Computed values

According to PBEsol+U, cubic perovskite potassium manganese fluoride has a magnetic moment of 1.00 μB/atom. At the PBE+D3(BJ) level, a neutral vacancy on the sulfur sublattice (V_S) (site 2 of 5) in ZrHf3S5Se3 (Pm, monoclinic) (24-atom cell, chemical potentials of the pure elements) shows a formation energy of 4.30 eV. At the PET-OMat-S (machine-learned potential) level, Cu6CoPt (P4/mmm, tetragonal) shows a volume of 12.2 Å³/atom. At the DFT (PBE) level, Zr4C3N (Pm-3m, cubic) shows a bulk modulus of 231 GPa. According to MACE-MPA-0 (machine-learned potential), MoCoAl10 (R-3) has a bulk modulus of 119 GPa. At the DFT (PBE) level, the (11-20) ordered Hg0.8Zn0.2S surface (R3m, rhombohedral) (8.3 Å thick) shows a surface energy of 0.15 J/m2. According to DFT (PBE), the (001) PdWSi surface (Pnma, orthorhombic) (14.9 Å thick) has a work function of 4.63 eV. According to HSE06@PBE, the (100) surface of InGaAl2N4 (I-4) (11.5 Å film) has a calculated smallest direct gap of 1.377 eV. According to optB88-vdW, a two-dimensional (2D) nanosheet of WSSe (P-3m1, trigonal) (5 layers thick) (remark: doubtful) has an ionization potential of 4.63 eV. According to DFT (PBE), the (010) ordered Ga0.5Al0.5N surface (Cm, monoclinic) (7.9 Å thick) has a surface energy of 1.93 J/m2. According to DFT (PBE), a neutral Na vacancy (next to 1 Bi, 10 Na and 3 Tl) in Na6TlBi (R-3m) (32-atom cell) has a density of states within about 0.4 eV of the Fermi level of 0.407 states/eV per atom. At the DFT-LDA level, BiCs3As2F18 (P-3, trigonal) shows an energy of mixing from CsAsF6 and CsBiF6 in the R-3 structure of 2.685 meV/atom.